Calculated properties

Ca6Ag6SbAsP4 (P-6); WC (remark: doubtful: it includes the strain energy of another functional's geometry); E_mix (ref. Ca3Ag3AsP2 and Ca3Ag3SbP2, both P-62m) 3.887 meV/atom